- orthorhombic YLaO$_3$ in Pnma, #62, Ta substitutional on Y, 1 of 8 replaced: r2SCAN lattice constant a 6.072 Å, lattice constant b 8.450 Å, lattice constant c 5.855 Å, mean distance from the doped site to its 6 nearest neighbours 2.144 Å, change in volume per atom -1.694 %
- hcp Ag in P63/mmc, Al substituting for Ag, 1 in 36: r2SCAN (remark: doubtful) density of states within about 0.4 eV of the Fermi level 0.233 states/eV per atom
- Cs3VO2S2 in Imm2, (100) surface, 13.0 Å film: r2SCAN computed smallest direct gap 2.361 eV
- YSeO$_3$F in P2$_1$/m, #11, (010) slab, 14.0 Å thin film: rev-vdW-DF2 computed band gap 4.01 eV
- Al$_5$Ir in I4/mcm, #140, neutral Ir self-interstitial, 48-site supercell: r2SCAN density of states within about 0.4 eV of the Fermi level 0.254 states/eV per atom
- Sn$_2$TiS$_6$ in P$\bar{3}$1m, #162, two-dimensional crystal, 1-layer: LDA cleavage energy 0.30 J/m2
- YPt2Si in Pnma, (100) surface, 3.6 Å film: LDA (remark: doubtful: it includes the strain energy of another functional's geometry) surface energy 1.90 J/m2
- La$_6$NSe$_3$S$_2$ in C2/m, #12, (010) slab, 18.4 Å thin film: WC density of states within about 0.2 eV of the Fermi level 0.505 states/eV per atom
- Ti$_2$CoS$_4$ in C2/m, #12, (001) slab, 10.2 Å thin film: r2SCAN work function 5.10 eV
- Mn$_3$MoCr$_2$Fe$_6$ in Immm, #71: r2SCAN (remark: doubtful) net moment 1.43 μB/atom
- GaZnFe$_4$ in C2/m, #12, (100) slab, 14.0 Å thin film: PBEsol computed band gap 0.00 eV
- LaScGeO5 in C2/c: PBEsol static permittivity 24.3
- PbLi$_2$GeSe$_4$ in I$\bar{4}$2m, #121: PBEsol hole mass (harmonic mean over directions) 0.492 m_e, shear modulus (Hill average) 17.03 GPa, Young's modulus (Hill average) 44.61 GPa, elastic constant C11 69.16 GPa, elastic constant C12 26.23 GPa
- Cu$_4$Pt$_2$Co in Immm, #71: PBEsol energy of formation -0.02 eV/atom
- Fe$_4$TaHf$_5$ in P4/mmm, #123, (101) slab, 9.2 Å thin film: optB88-vdW density of states within about 0.2 eV of the Fermi level 0.819 states/eV per atom
- NiIrMo$_2$Ge$_2$ in P$\bar{4}$m2, #115: PBEsol volume 14.3 Å³/atom
- InPd$_9$Mg$_2$ in P4/mmm, #123, neutral Mg monovacancy, 24-atom supercell, referenced to the pure elements: r2SCAN defect formation energy 3.25 eV
- Pt$_5$Rh$_2$Fe$_2$ in Fmmm, #69, (010) slab, 11.4 Å thin film: r2SCAN mean distance to the nearest neighbour 2.627 Å, distance between the film's outermost nuclei 9.345 Å, shortest distance between two atoms 2.578 Å
- Cu$_2$MgP$_2$O$_8$ in P1, #1, neutral P-on-Cu antisite defect (site 2 of 2), 26-site supercell: HSE06 computed gap between filled and empty levels 2.799 eV, net spin moment of the cell 0.000 μB, largest spin moment on one atom 0.768 μB
- Mn$_4$HfAs$_2$ in P4$_2$/mnm, #136: PBEsol energy of formation -0.43 eV/atom
- NbSi$_4$C$_5$ in R3m, #160, neutral Si-on-Nb antisite defect, 40-site supercell: r2SCAN density of states within about 0.4 eV of the Fermi level 0.149 states/eV per atom
- Mo$_{20}$B$_{11}$C in C222, #21: OFR2 density of states within about 0.4 eV of the Fermi level 0.533 states/eV per atom
- InGaNAs in Pmc21, (110) surface, 6.6 Å film: PBEsol surface energy 0.64 J/m2
- In$_3$Mn$_2$ in P4/m, #83: AM05 (remark: not the ground state) density of states within about 0.4 eV of the Fermi level 0.673 states/eV per atom, spin polarisation near the Fermi level -34.46 %, largest spin moment on one atom 3.663 μB
- BaCdBiF, (100) film, about 9 Å thick (on the ordered crystal's own axes), with As for the outermost Bi: r2SCAN ionization energy 2.67 eV
- In$_2$Ni$_3$ in P6$_3$/mmc, #194, (10$\bar{1}$0) slab, 9.0 Å thin film: r2SCAN work function 4.30 eV
- Pt$_2$Ag$_6$Ta in Immm, #71: PBEsol (remark: doubtful: the cell and its end members may not have kept one structure) energy of mixing from TaPt8 and TaAg8 in the I4/mmm structure 34.26 meV/atom
- Ba3ScHf2O9 in P-3m1, neutral Hf vacancy, 30-atom cell, from the pure elements: r2SCAN+D3(BJ)-ATM+SOC defect formation energy 19.24 eV
- Sc8C4N in R-3m: r2SCAN+D3(BJ)-ATM (remark: doubtful: the average over energy may be far from the value at the Fermi level itself, and can even change the other way) density of states within about 0.4 eV of the Fermi level 0.507 states/eV per atom
- Zr4S5SeTe2 in Pm: r2SCAN+D3(BJ) volume 25.8 Å³/atom
- Ni$_3$La$_4$O$_8$ in I4/mmm, #139, Fe substitutional on Ni (site 1 of 2), 1 of 6 replaced: vdW-DF-C09 (remark: doubtful: it includes the strain energy of another functional's geometry) substitution energy -0.05 eV
- Cr$_3$Mo$_5$N$_8$ in Pmm2, #25, neutral Mo monovacancy (site 3 of 4), 32-site supercell: r2SCAN mean outward shift of the defect site's first shell of neighbours 0.049 Å, largest shift of a host atom 0.152 Å